DFT results

wurtzite MgTe in P6$_3$mc, no. 186, rhodium dopant on a magnesium site, 1 in 18
functional: DFT-PBEsol
net spin moment of the cell: 3 μB
largest spin moment on one atom: 1.446 μB

Na$_2$Li$_2$RuO$_4$ in C2/m, no. 12, nickel dopant on a lithium site, 1 in 6
functional: r2SCAN+rVV10
remark: not the ground state
net spin moment of the cell: 7 μB
largest spin moment on one atom: 1.342 μB

Mg$_2$Cd$_4$S$_3$Se$_3$ in P2/m, no. 10, arsenic dopant on a selenium site (next to 2 Cd and 4 Mg), 1 in 6
functional: HSE03
remark: doubtful
net spin moment of the cell: 0.001 μB
largest spin moment on one atom: 0.001 μB

CaB$_2$O$_4$ in P1, no. 1, neutral boron monovacancy (3-fold site), 28-atom cell
functional: DFT-r2SCAN
net spin moment of the cell: 1 μB
largest spin moment on one atom: 0.716 μB

Bi$_6$O$_3$GeS$_5$ in Cmme, no. 67, middle pair
functional: DFT (LDA)
remark: doubtful: the moment doesn't fit the electron count, so bands are partly filled on this k-mesh
net spin moment of the cell: 1.42 μB
largest spin moment on one atom: 0.366 μB

TiP$_2$S$_6$ in R3, no. 146, neutral titanium monovacancy, 36-atom cell
functional: r2SCAN+D3(BJ)-ATM
net spin moment of the cell: 4 μB
largest spin moment on one atom: 0.284 μB

Cd$_7$HgS$_7$Se in Cm, no. 8, neutral cadmium monovacancy (site 2 of 5), 32-atom cell
functional: DFT-PBEsol
remark: doubtful
net spin moment of the cell: 0.324 μB
largest spin moment on one atom: 0.061 μB

Ba$_2$LaTaO$_6$ in C2/m, no. 12, manganese dopant on a tantalum site, 1 in 4
functional: r2SCAN+rVV10
net spin moment of the cell: 2 μB
largest spin moment on one atom: 2.194 μB

lime (CaO), scandium dopant on a calcium site, 12.5% Sc
functional: WC
remark: doubtful
net spin moment of the cell: 0.154 μB
largest spin moment on one atom: 0.035 μB

Ca3TeO6 in P21/c, Ag substituting for Ca (6-fold site), 1 in 12
functional: AM05
net spin moment of the cell: 1.001 μB
largest spin moment on one atom: 0.391 μB

NbOCl$_2$Br in C2, no. 5, selenium dopant on a bromine site, 1 in 6
functional: r2SCAN+D3(BJ)-ATM
net spin moment of the cell: 1 μB
largest spin moment on one atom: 0.609 μB

In$_6$Ga$_2$Te$_3$Se$_5$ in P3m1, no. 156, neutral indium monovacancy (site 3 of 6), 48-atom cell
functional: PBEsol+D3
remark: doubtful
net spin moment of the cell: 0.478 μB
largest spin moment on one atom: 0.049 μB

Fe6Si in R-3m
functional: DFT-PBEsol
net spin moment of the cell: 46.54 μB
largest spin moment on one atom: 2.303 μB

monoclinic InNbO$_4$, zirconium dopant on an indium site, 1 in 4
functional: DFT-PBEsol
remark: doubtful
net spin moment of the cell: 0.000 μB
largest spin moment on one atom: 0.000 μB

Si2SSe3 in Cm, Cl substituting for Se (site 3 of 3), 1 in 18
functional: DFT (LDA)
net spin moment of the cell: 0.968 μB
largest spin moment on one atom: 0.218 μB

GaAl$_3$N$_3$P in Pm, no. 6, cadmium dopant on a gallium site, 1 in 4
functional: DFT-r2SCAN
remark: doubtful
net spin moment of the cell: 0.250 μB
largest spin moment on one atom: 0.039 μB

Na$_5$WNO$_4$ in Cmc2$_1$, no. 36, silicon dopant on a nitrogen site, 1 in 4
functional: DFT-PBEsol
net spin moment of the cell: 1 μB
largest spin moment on one atom: 0.266 μB

MgZnSiO$_4$ in Cm, no. 8, gallium dopant on a silicon site (site 1 of 2), 1 in 4
functional: DFT-PBEsol
net spin moment of the cell: 1 μB
largest spin moment on one atom: 0.372 μB

RaHN in I4mm, neutral Ra vacancy, 24-atom cell
functional: DFT-r2SCAN
net spin moment of the cell: 1.999 μB
largest spin moment on one atom: 0.263 μB

MgCd$_2$S$_3$ in Cm, no. 8, neutral cadmium monovacancy (site 4 of 4), 36-atom cell
functional: DFT-PBEsol
remark: doubtful: the moment doesn't fit the electron count, so bands are partly filled on this k-mesh
net spin moment of the cell: 1.266 μB
largest spin moment on one atom: 0.186 μB

Mg$_3$NiO$_4$ in Pm$\bar{3}$m, no. 221, bismuth dopant on a nickel site, 1 in 8
functional: r2SCAN+rVV10
remark: doubtful: the moment doesn't fit the electron count, so bands are partly filled on this k-mesh
net spin moment of the cell: 1.519 μB
largest spin moment on one atom: 1.516 μB

B3 AlAs, neutral aluminum monovacancy, 54-atom cell
functional: mBJ
remark: doubtful: the moment doesn't fit the electron count, so bands are partly filled on this k-mesh
net spin moment of the cell: 1.25 μB
largest spin moment on one atom: 0.141 μB

K2LiSb in Cmcm, neutral Li interstitial, 32-atom cell
functional: RS-DDH
remark: doubtful
net spin moment of the cell: 1 μB

alpha-P$_3$N$_5$ in C2/c, no. 15, oxygen dopant on a nitrogen site (site 2 of 3), 1 in 20
functional: r2SCAN+D3(BJ)-ATM
net spin moment of the cell: 1 μB
largest spin moment on one atom: 0.166 μB

MgZrSi$_2$O$_7$ in C2, no. 5, neutral silicon monovacancy, 33-atom cell
functional: DFT-r2SCAN
net spin moment of the cell: 4 μB
largest spin moment on one atom: 0.749 μB

Ca$_2$CrTaO$_6$ in C2/m, no. 12, titanium dopant on a chromium site, 1 in 4
functional: r2SCAN+rVV10
remark: not the ground state; doubtful: the moment doesn't fit the electron count, so bands are partly filled on this k-mesh
net spin moment of the cell: 9.778 μB
largest spin moment on one atom: 2.518 μB

CsHg2GaTe4 in I222, P substituting for Te, 1 in 16
functional: DFT-r2SCAN
net spin moment of the cell: 1 μB
largest spin moment on one atom: 0.468 μB

PtBr$_2$I$_2$ in C2/m, no. 12, sulfur dopant on a bromine site, 1 in 10
functional: TASK
net spin moment of the cell: 0.998 μB
largest spin moment on one atom: 0.582 μB

cubic CaSiO3 perovskite in Pm-3m, Au substituting for Ca, 1 in 8
functional: DFT-r2SCAN
net spin moment of the cell: 1 μB
largest spin moment on one atom: 0.360 μB

In$_4$Al$_3$P$_7$ in R3m, no. 160, oxygen dopant on a phosphorus site (site 4 of 7), 1 in 21
functional: DFT-r2SCAN
remark: doubtful: the moment doesn't fit the electron count, so bands are partly filled on this k-mesh
net spin moment of the cell: 0.875 μB
largest spin moment on one atom: 0.055 μB

Pb$_5$Ge$_3$O$_{11}$ in P3, no. 143, antimony dopant on a lead site (site 7 of 9), 1 in 15
functional: WC
net spin moment of the cell: 0.997 μB
largest spin moment on one atom: 0.037 μB

AsNbO$_4$ in P2$_1$, no. 4, neutral arsenic monovacancy, 24-atom cell
functional: DFT-PBEsol
net spin moment of the cell: 1 μB
largest spin moment on one atom: 0.118 μB